{"formula": "Sn3SiGe3C", "sg": "P3m1", "xc": "GGA-PBEsol", "remark": "doubtful: the cell and its end members may not have kept one structure", "energy of mixing from Sn3SiGe4 and Sn3SiC4 in the P3m1 structure [meV/atom]": 255.8}
{"formula": "Os2P2NCl", "sg": "Pc", "xc": "SevenNet-l3i5+D3(BJ) (machine-learned potential)", "formation energy [eV/atom]": 0.05}
{"formula": "tetragonal PdPb2", "sg": "I4/mcm", "case": "Ni at the Pd position (Ni_Pd), 1-in-8 replacement", "xc": "GGA-PBE", "substitution energy [eV]": 0.92}
{"formula": "tetragonal TiWAgCu2", "sg": "I4mm", "xc": "r²SCAN", "volume [Å³/atom]": 14.5}